Simulation summary

Formula & Space group & Case & Method & Nearest-neighbor distance averaged over all atoms [Å] & Slab thickness d between the centres of the outermost atoms [Å] & Closest atom–atom distance [Å] \\
\hline
(110)-oriented ordered W0.5Mo0.5Si2 surface & Cmme & d_slab = 3.9 Å & DFT (PBEsol) & 2.400 & 3.849 & 2.342 \\
InAlO3 & R3c & (11-20) surface, 5.2 Å film & DFT (PBEsol) & 1.912 & 4.343 & 1.833 \\
NbMo2 & Fmmm & (100) surface, 6.3 Å film & DFT (PBEsol) & 2.591 & 4.819 & 2.552 \\
(11-20)-oriented TiTaNbC3 surface & P3m1 & d_slab = 9.3 Å & DFT-LDA & 2.112 & 7.779 & 2.018 \\
SiC & P63/mmc & (10-10) surface, 9.9 Å film & DFT (PBEsol) & 1.988 & 8.833 & 1.953 \\
(11-20)-oriented bismuth-I surface & - & d_slab = 6.8 Å & DFT (PBEsol) & 2.930 & 4.277 & 2.848 \\
(11-20)-oriented TiTaC2 surface & R-3m & d_slab = 7.7 Å & DFT (PBEsol) & 2.114 & 6.179 & 2.038 \\
(11-20)-oriented NiAs-type chromium antimonide surface & - & d_slab = 6.0 Å & DFT (PBE) & 2.697 & 4.007 & 2.691 \\
(11-20)-oriented ordered Mg0.5Zn0.5S surface & R3m & d_slab = 7.8 Å & DFT (PBEsol) & 2.305 & 6.309 & 2.241 \\
(11-20)-oriented AuCrS2 surface & R-3m & d_slab = 3.6 Å & DFT (PBE) & 2.290 & 2.136 & 2.277 \\
(11-20)-oriented GaVC2 surface & P6_3mc & d_slab = 6.6 Å & DFT (PBEsol) & 1.873 & 4.991 & 1.773 \\
(100)-oriented NbMoAs2 surface & Imm2 & d_slab = 10.0 Å & DFT-LDA & 2.511 & 8.766 & 2.463 \\
(010)-oriented Rh2Cu3Al5 surface & Cm & d_slab = 4.1 Å & DFT (PBE) & 2.471 & 2.512 & 2.418 \\
tantalum metal (Ta) & Im-3m & (110) surface, d_slab = 9.4 Å & DFT (PBE) & 2.790 & 6.832 & 2.790 \\
(100)-oriented orthorhombic zinc silicon nitride surface & Pna2_1 & d_slab = 5.2 Å & DFT (PBEsol) & 1.719 & 3.652 & 1.654 \\
(110)-oriented TiRuAgAl surface & F-43m & d_slab = 4.4 Å & DFT (PBE) & 2.514 & 2.857 & 2.356 \\